TlAgHgTeSe (No. 36)
functional: r²SCAN+rVV10
magnetic moment per atom: 0.00 μ_B/atom

LiYCu<sub>2</sub>O<sub>4</sub> (No. 88)
functional: r2SCAN
magnetic moment per atom: 0.00 μ_B/atom